Simulation summary

r2SCAN+SOC predicts that Y2Cu2Ga (space group C2/m) (remark: doubtful: the average over energy may be far from the value at the Fermi level itself, and can even change the other way) has an electronic density of states near the Fermi level (within about 0.4 eV) of 0.706 states/eV per atom.
r2SCAN meta-GGA predicts that neutral H in an interstitial position in La6Ir2PtNi (space group R3) (30-atom cell) has an electronic density of states near the Fermi level (within about 0.4 eV) of 0.724 states/eV per atom.
BEEF-vdW predicts that Ba4Au3 (space group P-1) has an electronic density of states near the Fermi level (within about 0.4 eV) of 0.728 states/eV per atom.
DFT (PBEsol) predicts that a neutral Ru-site vacancy in RuIn2 (space group P4/mmm) (24-atom cell) has an electronic density of states near the Fermi level (within about 0.4 eV) of 0.493 states/eV per atom.
HSE06 hybrid DFT gives a neutral Al antisite on the Hf site in HfCoAl5 (space group P4/mmm) (28-atom cell) an electronic density of states near the Fermi level (within about 0.4 eV) of 0.283 states/eV per atom.
r2SCAN meta-GGA gives Ta substituting for Hf in HfNiCuIn (space group P-3m1) (1 in 8) an electronic density of states near the Fermi level (within about 0.4 eV) of 0.473 states/eV per atom.
r2SCAN meta-GGA gives Si substituting for As in Al4N2PAs (space group P3m1) (1 in 4) an electronic density of states near the Fermi level (within about 0.4 eV) of 0.069 states/eV per atom.
r2SCAN meta-GGA predicts that YIrO4 (space group P21/c) has an electronic density of states near the Fermi level (within about 0.4 eV) of 0.577 states/eV per atom.
DFT-LDA gives SrRu4Sb12 (space group Im-3) an electronic density of states near the Fermi level (within about 0.4 eV) of 0.665 states/eV per atom.
PBEsol+SOC gives B1 hafnium nitride an electronic density of states near the Fermi level (within about 0.4 eV) of 0.302 states/eV per atom.
HSE06 hybrid DFT gives Hf3Ir3Co3Al2In (space group Imm2) an electronic density of states near the Fermi level (within about 0.4 eV) of 0.224 states/eV per atom, a degree of spin polarisation around EF of 87.84 %, a largest on-site spin moment of 1.615 μB and an energy relative to the composition-weighted average of HfIrCoAl and HfIrCoIn in their F-43m forms of 3.675 meV/atom.
AM05 predicts that magnetite (iron(II,III) oxide) (space group Fd-3m) has an electronic density of states near the Fermi level (within about 0.4 eV) of 1.079 states/eV per atom, a degree of spin polarisation around EF of -24.88 % and a largest on-site spin moment of 3.816 μB. Experiment gives it an ordered moment of 4 μB (powder, for Fe, 298 K, A (tetrahedral) site, room temperature uncertain).
HSE06 hybrid DFT predicts that Sb substituting for Pt in Pt2AgSe4 (space group I41/amd) (1 in 8) has an electronic density of states near the Fermi level (within about 0.4 eV) of 0.354 states/eV per atom.
r2SCAN meta-GGA gives substitutional Zr on the Y site in YScIr (space group P31m) (1 in 9) an electronic density of states near the Fermi level (within about 0.4 eV) of 0.950 states/eV per atom.
SCAN+rVV10 gives substitutional Cd on the Ru site in CsCl-type ruthenium aluminide (1 in 16) an electronic density of states near the Fermi level (within about 0.4 eV) of 0.638 states/eV per atom.
BLYP gives a neutral Ni-site vacancy (site 3 of 3) in Ca2Ni3P4 (space group P-4m2) (36-atom cell) an electronic density of states near the Fermi level (within about 0.4 eV) of 0.495 states/eV per atom.